LAK gives tetragonal MnFePt6 (space group P4/mmm) a net spin moment of 1.28 μB per atom.

DFT-PBE gives TaNb (space group Cmmm) a ρ of 12.48 g/cm3, a mean NN distance of 2.868 Å, a lattice parameter along the a axis of 3.313 Å, a lattice constant b of 4.682 Å, a c of 4.697 Å and an avg. NN distance at the Nb site (8 neighbors) of 2.871 Å.

DFT-PBE gives MgFeAs (space group Pnma) a maximum local spin moment of 1.430 μ_B.

PBEsol0 gives tetragonal AgCuIn2Se2S2 (space group P-4) (+1.6% biaxial strain in the (100) plane, other dimensions held) a calculated bandgap of 1.52 eV.

PBE0@PBE gives HfSnO4 (space group P21/m) a calculated Eg (direct) of 5.120 eV.

DFT-PBEsol gives monoclinic Ir3AuAlB7 (space group Pm) a ρ of 11.51 g/cm3, a mean NN distance of 2.004 Å, a lattice parameter along the a axis of 4.015 Å, a lattice constant b of 3.177 Å, a c of 9.951 Å and an interaxial angle β in the conventional cell of 94.99 degrees.

TASK gives SnGeO2 (space group Cmc21) a calculated Eg (direct) of 3.164 eV.

DFT-PBEsol predicts that rhombohedral CoNi3Al4 (space group R3) has a Fermi-level density of states of 0.686 states/eV per atom.

rigid-ion Morse (force field) gives orthorhombic Ba2ZrTiO6 (space group Amm2) (remark: doubtful) an average volume per atom of 13.9 Å³ per atom.

DFT-PBEsol gives Hf2Zr2AuCu (space group C2/m) (-3% biaxial strain in the (010) plane) a lattice parameter along the a axis of 11.33 Å, a lattice constant b of 3.313 Å, a c of 6.228 Å, a ρ of 11.80 g/cm3, a mean NN distance of 2.838 Å and a shortest Zr–neighbor distance in the first coordination shell of 2.821 Å.

DFT (LDA) gives orthorhombic Hf2ZrTiO8 (space group Pmm2) a lattice parameter along the a axis of 3.494 Å, a lattice constant b of 6.995 Å, a c of 5.083 Å, a ρ of 8.342 g/cm3 and a mean NN distance of 1.990 Å.

DFT-PBE gives trigonal Cu2ZnSnO4 (space group P-3m1) a net spin moment of 0.00 μB per atom.